Simulation summary

* H/Si(100)-(2×1) at one H per dimer atom, dichlorobis(cyclopentadienyl)hafnium adsorbed, 1.18 nm² cell, gas at 10 Pa: transition-state theory on ωB97M-V//r²SCAN+rVV10 (remark: not checked against measurements) log10 of the equilibrium fractional coverage by the intact molecule, ignoring reactions (250 °C) -7.4
* a-SiO2 with a surface OH coverage of 4.1 per nm², (benzene)(1,3-cyclohexadiene)ruthenium adsorbed on a full inhibitor layer of bis(dimethylamino)dimethylsilane (bound by SiMe2(NMe2)2 + H* → SiC4H12N* + C2H7N; 2.1 per nm²), less one molecule per cell,, 1.45 nm² cell, gas at 10 Pa: transition-state theory on rev-vdW-DF2//r²SCAN+rVV10 (remark: not checked against measurements; one patch of a glass that a learned potential made; the reference layer relaxed to a lower form; the slab has a lower form; with estimated vibrations) log10 of the equilibrium fractional coverage by the intact molecule, ignoring reactions (250 °C) -7.9
* a-Al2O3 with a surface OH coverage of 7.2 per nm², H2 adsorbed on a full inhibitor layer of acetylacetone (enol) (bound by Hacac + OH* → C5H7O2* + H2O; 3.6 per nm²), 1.11 nm² cell, gas at 10 Pa: transition-state theory on r²SCAN+rVV10 (remark: this method missed its lab check on layers' densities and losses; one patch of a glass that a learned potential made; the slab has a lower form) log10 of the equilibrium fractional coverage by the intact molecule, ignoring reactions (250 °C) -8.0
* amorphous Ta2O5 with 4.7 OH per nm², pyridine adsorbed, 1.27 nm² cell, gas at 10 Pa: transition-state theory on HSE06-D3(BJ)//r²SCAN+rVV10 (remark: not checked against measurements; one patch of a glass that a learned potential made; the slab has a lower form) log10 of the equilibrium fractional coverage by the intact molecule, ignoring reactions (250 °C) 0.0
* bare Ru(0001) surface, bis(acetylacetonato)dicarbonylruthenium adsorbed, 1.57 nm² cell, gas at 10 Pa: transition-state theory on r²SCAN+rVV10 (remark: the adsorbed molecule has a nearly broken bond) log10 of the equilibrium fractional coverage by the intact molecule, ignoring reactions (250 °C) 0.0
* bare W(110) surface, HfCl4 adsorbed on a full inhibitor layer of isopropanol (bound by iPrOH → C3H7O* + ½ H2; 4.0 per nm²), less one molecule per cell,, 1.48 nm² cell, gas at 10 Pa: transition-state theory on rev-vdW-DF2//r²SCAN+rVV10 (remark: not checked against measurements; with estimated vibrations) log10 of the equilibrium fractional coverage by the intact molecule, ignoring reactions (250 °C) -10.5
* bare Ge(100), with buckled dimers (p(2×2)), B2H6 adsorbed, 1.28 nm² cell, gas at 10 Pa: transition-state theory on HSE06-D3(BJ)//r²SCAN+rVV10 (remark: not checked against measurements) log10 of the equilibrium fractional coverage by the intact molecule, ignoring reactions (250 °C) -6.5
* bare TiN(100) slab, bis(tert-butylimido)bis(dimethylamido)molybdenum adsorbed on a full inhibitor layer of trimethoxy(propyl)silane (bound by Si(nPr)(OMe)3 → SiC5H13O2* + CH3O*; 1.7 per nm²), 1.78 nm² cell, gas at 10 Pa: transition-state theory on optB88-vdW//r²SCAN+rVV10 (remark: not checked against measurements; its electronic state is in doubt; with estimated vibrations) log10 of the equilibrium fractional coverage by the intact molecule, ignoring reactions (250 °C) -7.5
* pristine C54-TiSi2(001), MoO2Cl2 adsorbed on a full inhibitor layer of ethanol (bound by EtOH → C2H5O* + H*; 5.1 per nm²), less one molecule per cell,, 1.57 nm² cell, gas at 10 Pa: transition-state theory on rev-vdW-DF2//r²SCAN+rVV10 (remark: not checked against measurements; the slab has a lower form; with estimated vibrations) log10 of the equilibrium fractional coverage by the intact molecule, ignoring reactions (400 °C) -3.5
* amorphous Si3N4 with 4.3 NH2 and 4.3 NH per nm², benzenethiol adsorbed, 1.16 nm² cell, gas at 10 Pa: transition-state theory on HSE06-D3(BJ)//r²SCAN+rVV10 (remark: not checked against measurements; one patch of a glass that a learned potential made; the slab has a lower form) log10 of the equilibrium fractional coverage by the intact molecule, ignoring reactions (250 °C) -4.6
* bare Mo(110) surface, bis(ethylbenzene)molybdenum adsorbed on a full inhibitor layer of bis(dimethylamino)dimethylsilane (bound by SiMe2(NMe2)2 → SiC6H17N2* + ½ H2; 2.0 per nm²), less one molecule per cell,, 1.54 nm² cell, gas at 10 Pa: transition-state theory on r²SCAN+rVV10 (remark: not checked against measurements; a structure isn't fully relaxed; with estimated vibrations) log10 of the equilibrium fractional coverage by the intact molecule, ignoring reactions (250 °C) 0.0
* hydroxylated wurtzite ZnO(0001), with 5.6 bridging OH per nm², RuO4 adsorbed, 1.08 nm² cell, gas at 10 Pa: transition-state theory on HSE06-D3(BJ)//r²SCAN+rVV10 (remark: not checked against measurements; includes a rearrangement of the surface; the polar slab has an unscreened field) log10 of the equilibrium fractional coverage by the intact molecule, ignoring reactions (250 °C) -4.6